Within HISS, an N dangling bond (backed by two Si) with added F near the interface of nitrided SiO2 on Si(001) (2.0 Å into the amorphous SiO2 from interface 2) (remark: one site in one model; shallow levels aren't counted; a lower structure may be missing) is found to have a stable charge across the gap of Si of 0.00 e.